Calculated properties

r²SCAN run on RbRuAsO6 in #149 finished: average net Bader charge per Rb atom = 0.92 e, average net Bader charge per Ru atom = 2.18 e, average net Bader charge per As atom = 2.75 e, average net Bader charge per O atom = -0.98 e
r2SCAN+rVV10 run on CoVSe3 in #40 finished: average net Bader charge per Co atom = 0.59 e, average net Bader charge per V atom = 1.40 e, average net Bader charge per Se atom = -0.66 e
r2SCAN+rVV10 run on PdC10N2H8Br2Cl2 in P-1 finished: average net Bader charge per N atom = -1.28 e, average net Bader charge per H atom = 0.12 e, average net Bader charge per Pd atom = 0.74 e, average net Bader charge per C atom = 0.20 e, average net Bader charge per Br atom = -0.03 e, average net Bader charge per Cl atom = -0.56 e
r2SCAN+rVV10 run on Tl2CdI2Cl2 in #139 finished: average net Bader charge per Tl atom = 0.70 e, average net Bader charge per Cd atom = 1.12 e, average net Bader charge per I atom = -0.57 e, average net Bader charge per Cl atom = -0.69 e
r2SCAN+U run on CsRa2Ni2F9 in #160 finished: average net Bader charge per Cs atom = 0.91 e, average net Bader charge per Ra atom = 1.77 e, average net Bader charge per Ni atom = 1.47 e, average net Bader charge per F atom = -0.82 e
r²SCAN run on Hf2NiAu3Al2 in #156 finished: average net Bader charge per Hf atom = 1.80 e, average net Bader charge per Ni atom = -1.17 e, average net Bader charge per Au atom = -1.89 e, average net Bader charge per Al atom = 1.62 e
r²SCAN run on Ca4SiP4 in #218 finished: average net Bader charge per Ca atom = 1.45 e, average net Bader charge per Si atom = 1.90 e, average net Bader charge per P atom = -1.93 e
r²SCAN run on Ac2AgIrO8 in #2 finished: average net Bader charge per Ag atom = 1.10 e, average net Bader charge per Ac atom = 2.35 e, average net Bader charge per Ir atom = 2.37 e, average net Bader charge per O atom = -1.02 e
r²SCAN run on SrAuAl2 in #63 finished: average net Bader charge per Sr atom = 1.34 e, average net Bader charge per Au atom = -2.62 e, average net Bader charge per Al atom = 0.64 e
r²SCAN run on La5Ir3Al2 in I213 finished: average net Bader charge per La atom = 1.22 e, average net Bader charge per Ir atom = -2.66 e, average net Bader charge per Al atom = 0.94 e
r2SCAN+U run on K3Cu2MgF9 in #47 finished: average net Bader charge per K atom = 0.89 e, average net Bader charge per Cu atom = 1.46 e, average net Bader charge per Mg atom = 1.79 e, average net Bader charge per F atom = -0.82 e
r²SCAN run on URu4B4 in I41/acd finished: average net Bader charge per U atom = 1.73 e, average net Bader charge per Ru atom = -0.18 e, average net Bader charge per B atom = -0.26 e
r²SCAN run on V5WSi2 in #115 finished: average net Bader charge per V atom = 0.62 e, average net Bader charge per W atom = -0.63 e, average net Bader charge per Si atom = -1.23 e
r²SCAN run on Sc5ZnSn3 in #193 finished: average net Bader charge per Sc atom = 1.40 e, average net Bader charge per Zn atom = -0.98 e, average net Bader charge per Sn atom = -2.01 e
r²SCAN run on Na2Mo2O7 in #64 finished: average net Bader charge per Na atom = 0.90 e, average net Bader charge per Mo atom = 2.76 e, average net Bader charge per O atom = -1.05 e
r2SCAN+rVV10 run on Sr2CuSi in R3m finished: average net Bader charge per Sr atom = 0.91 e, average net Bader charge per Cu atom = -0.63 e, average net Bader charge per Si atom = -1.19 e